Simulation summary

[transition-state theory on HSE06-D3(BJ)//r2SCAN+rVV10 with a CCSD(T) cluster correction] SiO₂(101) surface in the α-cristobalite phase with a silanol number of 4.9 OH/nm² (single silanols), etch step (*O)3Si(OCH3) + HF(g) → (*O)2SiF(OCH3) + *OH (HF breaking the Si-O back bond), simulation box with 1.63 nm² in-plane area (remark: r2SCAN+rVV10 missed its lab check on barriers): log10 of the rate of crossing the barrier in s⁻¹ (from the gas at 1 Torr, per free site, 250 °C) = -8.3, log10 of the rate of crossing the barrier in s⁻¹ (from the gas at 1 Torr, per free site, 600 °C) = -4.0, log10 of the rate constant of crossing the barrier in s⁻¹ (from the adsorbed state, 25 °C) = -16.2, log10 of the rate constant of crossing the barrier in s⁻¹ (from the adsorbed state, 250 °C) = -3.9, log10 of the rate constant of crossing the barrier in s⁻¹ (from the adsorbed state, 600 °C) = 2.7
[transition-state theory on HSE06-D3(BJ)//r2SCAN+rVV10] Si(110), with one H on each top Si atom, etch step (*Si)(*SiH)2SiH + HCl(g) → (*Si)(*SiH)2SiCl + H2(g) (HCl replacing H), 1.25 nm² cell (remark: r2SCAN+rVV10 missed its lab check on barriers): log10 of the rate of crossing the barrier in s⁻¹ (from the gas at 1 Torr, per free site, 25 °C) = -18.2, log10 of the rate of crossing the barrier in s⁻¹ (from the gas at 1 Torr, per free site, 250 °C) = -8.9, log10 of the rate of crossing the barrier in s⁻¹ (from the gas at 1 Torr, per free site, 600 °C) = -3.8, log10 of the rate constant of crossing the barrier in s⁻¹ (from the adsorbed state, 25 °C) = -11.8, log10 of the rate constant of crossing the barrier in s⁻¹ (from the adsorbed state, 250 °C) = -1.6
[transition-state theory on rev-vdW-DF2//r2SCAN+rVV10] clean Si(001)-2×1 covered by a two-atomic-layer Ge overlayer, reaction PH3(g) → PH2* + H* (dissociative adsorption) at the two atoms of one dimer (bare Ge and bare Ge), slab model with a 2.36 nm² lateral cell (remark: r2SCAN+rVV10 missed its lab check on barriers): log10 of the rate of crossing the barrier in s⁻¹ (from the gas at 1 Torr, per free site, 400 °C) = 1.1, log10 of the rate of crossing the barrier in s⁻¹ (from the gas at 1 Torr, per free site, 600 °C) = 1.4, log10 of the rate of crossing the barrier in s⁻¹ (from the gas at 1 Torr, per free site, 800 °C) = 1.6, log10 of the rate of crossing the barrier in s⁻¹ (from the gas at 1 Torr, per free site, 1000 °C) = 1.9, log10 of the rate constant of crossing the barrier in s⁻¹ (from the adsorbed state, 400 °C) = 5.6, log10 of the rate constant of crossing the barrier in s⁻¹ (from the adsorbed state, 600 °C) = 7.2